First-principles data

At the HSE06 level, a Ti substitutional on Hf adjacent to a F substitutional on O in o-hafnium(IV) oxide (space group Pca2₁) (charge 0, spin 1/2, on the O site with 3 Hf at a mean 2.10 Å, about C1 symmetry, nucleus: Hf with 7 O at 2.04 to 2.24 Å, 3.9 Å from the atom with the most spin) (remark: the electron may be partly the host's own) shows a Voronoi spin population of the atom of 0.002 electrons and a d-projected spin magnetization within the atom's PAW sphere of 0.002 electrons.